DFT results

r2SCAN+rVV10 run on Ge(111), each top Ge atom capped by one H, after adsorption of 3.2 HCl nm⁻², surface area of 1.25 nm² per cell (remark: a rebuilt layer, which a real surface needn't reach; from a provisional projection) finished: bond-averaged H-Ge ICOHP for added H atoms with Ge coordination number 1 = -6.09 eV, mean ICOBI per H–Ge bond, added H with 1 Ge neighbors = 0.93